DFT results

crystal, space group, system, method, remark, result
rutile O₂Sn, -, W interstitial (Wᵢ), DFT (r2SCAN), the spin is unsure; a lower state may be missing, "unpaired electrons (charge +4) 0.0; unpaired electrons (charge +3) 1; local moment on the W atom (charge +3, in its PAW sphere) 0.86 μB"
o-HfO₂, Pca2₁, W interstitial (Wᵢ), DFT (r2SCAN), the spin is unsure; a lower state may be missing, "unpaired electrons (charge 0) 0.0; local moment on the W atom (charge +5, in its PAW sphere) 0.64 μB; local moment on the W atom (charge +4, in its PAW sphere) 1.35 μB; local moment on the W atom (charge +3, in its PAW sphere) 2.03 μB; local moment on the W atom (charge +1, in its PAW sphere) 0.71 μB"
β-Si3N4, P63/m, Rh on Si's site, DFT (r2SCAN), the spin is unsure, unpaired electrons (charge +1) 0.0; unpaired electrons (charge 0) 1; unpaired electrons (charge -1) 2; unpaired electrons (charge -2) 3; unpaired electrons (charge -4) 1; unpaired electrons (charge -5) 0.0
4H-SiC, P63mc, "Cd on C's site, on the 2b site with 4 Si neighbours at a mean 1.88 Å", DFT (r2SCAN), the spin is unsure, "unpaired electrons (charge +4) 0.0; unpaired electrons (charge +3) 1; unpaired electrons (charge -1) 1; local moment on the Cd atom (charge +3, in its PAW sphere) 0.13 μB; local moment on the Cd atom (charge -1, in its PAW sphere) 0.16 μB"